Sc₂AuS (space group No. 63) (constrained to the Sc₂CuS lattice) was studied in r2SCAN, where its average DOS within approximately ±0.2 eV of the Fermi level equals 0.423 states/eV per atom.